PBE0 predicts that K3H3BrCl2I3 (P1) (remark: doubtful: it includes the strain energy of another functional's geometry) has an energy of mixing ΔE_mix (reference states: KHClI and KHBrI, both in space group Pm) of 0.091 meV/atom.